formula; symmetry; system; method; remark; surface energy [J/m2]
alpha-CuV2O6(101) surface; P-1, triclinic; -; r²SCAN+rVV10; -; 0.9
HfTiAl; P-3m1; (11-20) surface; r²SCAN; -; 1.8
ZrMoO4(112) surface; I4_1/amd, tetragonal; -; r²SCAN+rVV10; -; 1.4
In5Sn2Bi5; C2/m; (112) surface; RPBE; perhaps lowered by a distortion; 0.2
Ba3Sn2(211) surface; P4/mbm, tetragonal; -; r²SCAN+rVV10; -; 0.6
ErMn6Sn6(0001) surface; P6/mmm, hexagonal; -; RPBE; -; 0.8
α-Zr5Si4(100) surface; -; -; r²SCAN; -; 2.0
Cs2PdAs2(110) surface; Cmcm, orthorhombic; -; r²SCAN; -; 0.2